DFT results

compound & space group & functional & narrowing of HSE06's band gap by spin-orbit coupling [eV] \\
\hline
La$_3$SbSe$_2$ & Immm & HSE06 with spin-orbit coupling & 0.00 \\
BiInS$_2$ & P2$_1$/m & HSE06 with spin-orbit coupling & 0.20 \\
LaBiTe & P4/nmm & HSE06 with spin-orbit coupling & 0.00 \\
Ga7AlAs8 & F-43m & HSE06 with spin-orbit coupling & 0.12 \\
Ba$_3$Bi$_4$Mg$_2$ & C2/m & HSE06 with spin-orbit coupling & 0.00 \\
Ni$_3$S$_3$Tl & P6$_3$/m & HSE06 with spin-orbit coupling & 0.00 \\
BiMoO$_4$ & Cmcm & HSE06 with spin-orbit coupling & 0.00 \\
Bi$_2$Ge$_3$Te$_6$ & R3m & HSE06 with spin-orbit coupling & 0.00 \\
Bi$_2$OY$_2$ & C2/m & HSE06 with spin-orbit coupling & 0.00 \\
PtTe5 & P2/m & HSE06 with spin-orbit coupling & 0.00 \\
PbTe$_2$ & I4/mcm & HSE06 with spin-orbit coupling & 0.00 \\
PtSi64 & R-3m & HSE06 with spin-orbit coupling & 0.03 \\